{"formula": "amorphous Ga-Zn oxide (Ga:Zn = 1:2)", "case": "O atom (bonded to 1 Ga and 3 Zn; to 4 Zn without the defect; 2.38 Å from the defect) at an O vacancy (charge 0; the missing O was bonded to 2 Ga and 1 Zn; nearest metals Ga at 1.6 Å, Ga at 1.6 Å, Zn at 2.9 Å, Zn at 3.4 Å and Zn at 3.4 Å)", "xc": "HSE06 on r2SCAN geometries", "remark": "such values missed their lab check; a learned potential made the glass; includes a lasting rearrangement of the glass; the sign means little, as η is near 1", "quadrupole coupling C_Q of ¹⁷O [MHz]": 2.23}